Computed values

Task: estimate the DFT (PBEsol) result for Ga6NSb2PAs2 (Pm) (remark: doubtful: the cell and its end members may not have kept one structure).
Answer: enthalpy of mixing ΔH_mix from the Pm end members Ga6NP3As2 and Ga6NSb3As2 31.02 meV/atom